Calculated properties

RPBE on r2SCAN geometries run on hexagonal palladium silicide (Pd₂Si) [P6̄2m, no. 189], W on the Pd site (W_Pd), lowest-energy inequivalent site, rich limits bounded by the elemental phases or spontaneous vacancy formation, competing compounds not considered (remark: not checked against measurements) finished: solution energy of W under Pd-rich conditions, relative to bulk W = 2.29 eV, solution energy of W under Si-rich conditions, relative to bulk W = 1.30 eV
r2SCAN ΔSCF on r2SCAN+rVV10 geometries run on fluorine-terminated anatase TiO₂(101) with 5.2 terminal and 5.2 bridging F atoms per square nanometre, O atom (bonded to H and C, and to Ti of the surface; donating an H bond to F) of intact adsorbed acetylacetone (enol), θ = 0.86 nm⁻² (remark: its lab check passed, but had no case like this; a bond of the surface opens) finished: BE(O 1s) relative to E_vac of the surface prior to adsorption (single-line experimental calibration) = 540.57 eV, O 1s chemical shift referenced to the substrate's own O 1s line = 3.23 eV, initial-state contribution to the O 1s core-level shift relative to the substrate peak = 1.46 eV, O 1s XPS shift due to final-state effects, measured from the substrate's own peak = 1.77 eV
GGA-PBEsol run on α-cristobalite SiO2(101) with 4.9 single silanols per nm², band of the O-H stretch of weakly hydrogen-bonded OH bonded to Si (the lower in wavenumber of 2 such; one mode per cell) at the reacting site before the step Ge-O-H* + HfCl4 → Ge-O-HfCl3* + HCl (earlier: GeCl4 binds at O-H and loses Cl as HCl, then H2O replaces the grafted group's Cl with OH, releasing HCl (three times)), 1.6 nm² cell (remark: not checked against measurements) finished: infrared band strength per cell for out-of-plane polarisation = 14 km/mol
r2SCAN-D4/SMD//B3LYP-D4 run on cleavage of the Si–H bond in SiH₂(SiH₃)-H (Si cluster model) by aqueous NH₂O⁻, plus 3 explicit H2O, etchant conc. 1 M, proceeding associatively (remark: this method missed its lab check) finished: Gibbs free energy barrier at 25 °C (largest rise from the reactants or any preceding minimum) = 57.4 kJ mol⁻¹, log10 k (Eyring, per bond, k in s⁻¹, 25 °C, 1 M etchant) = 2.7
HSE06 on r2SCAN geometries run on amorphous mixed oxide of indium, gallium and zinc in the atomic proportions 3:2:1, O atom (bonded to 3 In and 1 Zn; 2.88 Å from the defect) at interstitial H (charge +1; as a hydroxyl; nearest metals In at 2.5 Å, In at 2.5 Å, In at 2.6 Å, In at 3.1 Å and Ga at 3.3 Å) (remark: such values missed their lab check; a learned potential made the glass) finished: ¹⁷O quadrupole coupling C_Q (eQV_zz/h) = -1.45 MHz
rev-vdW-DF2 run on Hf(HCl)Cp2NCl adsorbed on Hf/N-terminated HfN(100) (remark: this method missed its lab check; some starts fell apart, so it may be short-lived) finished: formation energy relative to Hf(s), CH₄(g), HCl(g), NH₃(g) and H₂(g) = 6.11 eV
RPBE//rev-vdW-DF2 run on step NH₃* + F* → NH₂* + HF* on Mo₅Si₃(110) with Si termination (remark: not checked against measurements) finished: ΔrE for separately adsorbed species = 0.56 eV
HISS run on an As vacancy with added H near the interface of Al2O3 on In-terminated InAs(001), 2.0 Å into the InAs from interface 1, the upper cation-terminated (001) face of InAs against Al2O3 (remark: one site in one model; includes a wider rearrangement of the stack; the passivant doesn't stay bonded at the defect; its depth differs with its charge; not checked against measurements) finished: energy gain on capture of a free H atom (positive if bound) without change of the charge state -2 = 4.03 eV
r²SCAN run on amorphous InGaO_x (In/Ga = 2/1), In atom (bonded to 6 O; 3.89 Å from the defect) at an O vacancy (charge 0; the missing O was bonded to 2 In and 1 Ga; nearest metals Ga at 1.5 Å, In at 1.9 Å, In at 2.4 Å, In at 3.2 Å and Ga at 3.3 Å) (remark: such values missed their lab check, which had only other elements; a learned potential made the glass) finished: QCC C_Q for In-115 = -352 MHz, asymmetry parameter η of the electric field gradient tensor = 0.56
optB88-vdW//rev-vdW-DF2 run on H2 adsorbed on Si-terminated CoSi2(111) precovered with 10.8 H per nm², 1.12 nm² cell (remark: the same calculation in rev-vdW-DF2 missed its lab check on clean surfaces) finished: adsorption energy (negative values indicate binding) = -0.08 eV, adsorption energy difference from the bare surface (positive if weaker) = -0.01 eV
HSE06-D3(BJ)//r2SCAN+rVV10 run on fluorinated rutile SnO₂(110) (9.3 F/nm²), reaction Sn(SCH3)* + 3 F* → Sn vacancy + SnF3(SCH3)(g) at a top Sn atom (originally bonded to 5 O and 1 F), 1.29 nm² surface cell (remark: not checked against measurements; a structure isn't fully relaxed; its electronic state is in doubt; sensitive to the slab's thickness) finished: ΔE_des of the etch product = 5.52 eV
RPBE//rev-vdW-DF2 run on reaction Mo(HN(CH3)2)(N(CH3)2)3N* → Mo(N(CH3)2)3N* + HN(CH3)2* on Mo/N-terminated β-Mo2N(001) (remark: this method puts whole depositions too far uphill) finished: ΔrE for separately adsorbed species = -2.33 eV
HSE06 on r2SCAN geometries run on amorphous mixed oxide of indium, gallium and zinc in the atomic proportions 2:1:2, O atom (bonded to 2 In and 1 Zn; 1.71 Å from the defect) at interstitial H (charge -1; as a hydroxyl; nearest metals Zn at 2.5 Å, In at 2.7 Å, In at 2.8 Å, In at 3.0 Å and Zn at 3.1 Å) (remark: such values missed their lab check; a learned potential made the glass; metals trap two of the electrons, and in HSE06 such forms are almost never as stable as charge +1; includes a lasting rearrangement of the glass) finished: ¹⁷O quadrupole coupling C_Q (eQV_zz/h) = 4.49 MHz
r²SCAN run on rhombohedral germanium telluride (GeTe) [R3m, no. 160], polar rhombohedral structure, in compression along [0001], other stresses relaxed finished: change in volume when compressed to 0.8% strain = -0.6 %, change in volume when compressed to 2% strain = -1.4 %, change in volume when compressed to 4% strain = -2.7 %, change in volume when compressed to 6% strain = -4.0 %
r2SCAN+rVV10 run on H/Ge(110) (H-capped everywhere but the reacting site), band of the bend of GeH bonded to three Ge (4 modes per cell) at the reacting site after the step B2H6(g) → BH3* + BH3(g) (at two bonded surface atoms (bare Ge and bare Ge)), cell area 1.4 nm² (remark: the product may have lower forms) finished: harmonic vibrational frequency of the band's lowest mode = 562 cm-1, maximum harmonic wavenumber among the band's modes = 587 cm-1
PBEsol at r2SCAN's lattice run on alpha-alumina, Cu-N pair (Cuᵢ–N_O), charge state 0, C1 symmetry finished: average distance between the defect N atom and 2 neighboring Al atoms = 1.869 angstrom
BEEF-vdW on rev-vdW-DF2 geometries run on bare rutile GeO2(110), ordered monolayer of the sulfonic acid C18H38O3S (R-SO3H → RSO3* + H*, R = octadecyl, H* on a surface anion) (remark: not checked against measurements; sensitive to the slab's thickness; a small difference, which magnifies errors; at one density or more, not every molecule is bonded to the surface; at one density or more, protons moved, so the layer isn't quite the equation's product) finished: reaction energy per additional molecule as coverage goes from 3.74 to 4.20 nm⁻² (negative if favourable) = -2.4 eV
r²SCAN run on amorphous mixed oxide of indium, gallium and zinc in the atomic proportions 4:1:1, O atom (bonded to 3 In; to 4 In without the defect; 2.91 Å from the defect) at interstitial H (charge -1; as H on metal; nearest metals In at 1.9 Å, In at 2.0 Å, In at 2.7 Å, In at 2.9 Å and In at 3.5 Å) (remark: not checked against measurements; a learned potential made the glass; usually not the lowest form at this charge; without the cell's charged background, about 0.2 eV higher per unit of positive charge; with the core hole its sign may differ) finished: initial-state contribution to the O 1s binding energy shift from the average over O atoms in the defect-free film = -0.14 eV, O 1s binding energy shift without final-state effects, relative to the same atom in the absence of the defect = -0.27 eV
r2SCAN ΔSCF on r2SCAN+rVV10 geometries run on hydroxylated monoclinic HfO2(001), with 7.6 bridging OH per nm², Hf atom (in Cl2Hf; bonded to 2 Cl, and to 3 O of the surface) of the adsorbed product of the step O-H* + O-HfCl3* → (O)2HfCl2* + HCl (earlier: HfCl4 binds at O-H and loses Cl as HCl), coverage 0.95 per nm² (remark: not checked against measurements; the product may have lower forms; less sure for a transition metal in a compound) finished: ΔEB(Hf 4f7/2) relative to Hf bound to 4 Cl in HfCl₄(g) = -2.63 eV, initial-state part of BE(Hf 4f7/2) − BE(4f7/2 of Hf bonded to 4 Cl in HfCl₄ gas) = -1.58 eV, screening term in ΔEB(Hf 4f7/2) relative to Hf bound to 4 Cl in HfCl₄(g) = -1.05 eV
HSE06 on r2SCAN geometries run on cadmium-doped 4H-SiC (P6_3mc) containing 3.0×10²¹ cm⁻³ of substitutional Cd_C (6.25% of that sublattice), ordered array of neutral impurities on hexagonal (h) sites, 4 nearest-neighbor Si, pure host's r2SCAN lattice, local symmetry 3m, spin-orbit coupling neglected (remark: not checked against measurements; the structure may be peculiar to so small a cell; another form is close in energy, and other methods may prefer it) finished: doping-induced valence band edge shift (aligned at the host cores) = -0.274 eV, unfolded spectral weight of the valence band maximum = 72 %, VBM weight on Cd = 0.3 %
r2SCAN ΔSCF on r2SCAN+rVV10 geometries run on bare W(110), C atom (bonded to 3 H and N; one of 2 alike) of intact adsorbed HNMe2, coverage 0.88 per nm² (remark: its lab check passed, but had no case like this) finished: EB(C 1s) (EF = 0, calibrated to one experimental line) = 285.76 eV
HSE06 ΔSCF on r2SCAN+rVV10 geometries run on F–Si(111) (one Si–F bond per top-layer atom), C atom (in C2H6AlCl; bonded to 3 H and Al; one of 2 alike) of reacted AlMe2Cl (turned into C2H6AlClF (with F from the slab, on Si)), θ = 0.87 nm⁻² (remark: not checked against measurements; an idealized termination; other products may be lower) finished: C 1s binding energy shift relative to C bonded to 3 H and Al in gas-phase AlMe2Cl = -0.79 eV
HISS run on substitutional N on an O site near the amorphous HfO₂/amorphous InGa₃Zn₂O₈ interface, 1.1 Å into the amorphous HfO2 from interface 1, at a site bonded to 3 Hf, Fermi level at the VBM of amorphous InGa3Zn2O8, against N2 molecules and O2 molecules (remark: one site in one model; includes a wider rearrangement of the stack; not converged with the cell's size; not checked against measurements) finished: E_form(q = +5) = -9.70 eV, E_form(q = +4) = -7.20 eV, E_form(q = +3) = -3.76 eV, E_form(q = +2) = -0.44 eV, E_form(q = +1) = 2.57 eV
rev-vdW-DF2 with spin-orbit coupling run on a bilayer of HfSSe (Se-Hf-S from the bottom) on HfSSe (S-Hf-Se from the bottom) in AbC AcB stacking, sites lettered from the bottom, anions in capitals (remark: not checked against measurements) finished: calculated energy band gap = 0.5 eV